With DFT (r2SCAN), we obtain for Li4HF3 (Pm-3m) (+1.5% uniaxial strain along [111], other dimensions held) a computed bandgap of 7.98 eV.

Calculations on CoSiTa (No. 131) with DFT (LDA) yield a computed bandgap of 0.00 eV.

In the lab, unstrained AgCd2GaSe4 (phase not stated) shows a band gap of 1.7 eV (293 K, approximate value). With hybrid DFT (HSE06), we obtain for AgCd2GaSe4 (Cm) (+2% biaxial strain in the (010) plane) a computed bandgap of 0.57 eV.

Calculations on PbZn5Se6 (P3m1) with HSE06@PBE yield a computed bandgap of 1.32 eV.

Calculations on C22H18N4O6S2 (P21/c) (+1.5% uniaxial strain along [100]) with HSE06+D3 yield a computed bandgap of 2.12 eV.

With RS-DDH, we obtain for C6H9InF3NO (No. 14) a computed bandgap of 6.65 eV.

In experiments on GaInO3 (β-Ga2O3 type, C2/m), the band gap is 3.3 eV (approximate). Calculations on GaInO3 (No. 169) with DFT (r2SCAN) yield a computed bandgap of 2.53 eV.

Calculations on C6H6BrN (P21/m) with r2SCANh yield a computed bandgap of 4.68 eV.

With DFT (r2SCAN), we obtain for COScY (No. 186) (keeping the YAlCO lattice) a computed bandgap of 1.94 eV.

As measured, unstrained Bi2Te3 (rhombohedral) has a band gap of 0.15 eV (approximate). With DFT-PBEsol, we obtain for Bi2Te3 (No. 43) ((100)-plane biaxial strain: -1%) a computed bandgap of 0.21 eV.

Calculations on CdGaMgTi (No. 47) with HSE12s yield a computed bandgap of 0.00 eV.

With HSE03, we obtain for KLiCrO4 (I-4) (+1% biaxial strain in the (001) plane) a computed bandgap of 4.30 eV.

Calculations on In3ScO6 (R-3) (+1.8% shear strain between [11-20] and [0001]) with DFT (r2SCAN) yield a computed bandgap of 2.45 eV.

Calculations on Cd2SiO4 (Pbam) with MN12-SX yield a computed bandgap of 2.80 eV.

Calculations on ZrTi2MoZn2 (Cmmm) (-1.5% uniaxial strain along [001]) with HSE12s yield a computed bandgap of 0.00 eV.

With vdW-DF-cx, we obtain for Mg2HgZnS4 (R3m) a computed bandgap of 1.26 eV.

Calculations on Ag2CdSe2SnTe2 (No. 5) with DFT-PBEsol yield a computed bandgap of 0.00 eV.

Calculations on HfN2O8Sr (No. 147) with DD-r2SCANH yield a computed bandgap of 7.18 eV.

Calculations on Pt3S4Se6V2 (No. 156) (+1.5% biaxial (0001) strain at constant perpendicular cell length) with HSE06+D3(BJ) yield a computed bandgap of 0.00 eV.

Calculations on Cs2PdS2 (Cmc21) (-2.4% biaxial strain in the (100) plane) with evGW0@r2SCAN yield a computed bandgap of 2.69 eV.

With TASK, we obtain for AsC2Hf4Mg (No. 187) (-0.8% axial strain in the [0001] direction) a computed bandgap of 0.00 eV.

Calculations on CdCs4Ge2Mg (No. 12) (keeping the Cs4MgCdPb2 lattice) with hybrid DFT (HSE06) yield a computed bandgap of 0.31 eV.

Calculations on Ta2NiMo6 (C2/m) with hybrid DFT (HSE06) yield a computed bandgap of 0.00 eV.

With mBEEF, we obtain for Ni3Sb2 (No. 72) a computed bandgap of 0.00 eV.